First-principles data

Formula, Symmetry, System, Theory, Remark, Result
NaPrSe2O8, "P-1, no. 2", Va_Pr, HSE06, 4f levels left out, (0/1-) acceptor level above the valence band 1.37 eV; (0/1-) acceptor level below the conduction band 4.41 eV; (1-/3-) transition level above the valence band 2.16 eV; (1-/3-) transition level below the conduction band 3.62 eV
bulk 2H-tungsten diselenide, "P63/mmc, no. 194", "migration of the Br interstitial, charge state +1", r2SCAN, -, migration energy barrier E_m parallel to the (0 0 1) plane 0.26 eV
Ga2Si2O7, "P21/c, no. 14", "(1 0 0) face, O termination above Ga, O and Si, from the bulk band edges", HSE06, -, electron affinity χ 4.1 eV
LaTlGeSe4, "Pbca, no. 61", "Ge_La, in the growth that favours it most", r2SCAN+rVV10 with HSE06 band edges, further charges may be stable, E_form (E_F at midgap) 0.53 eV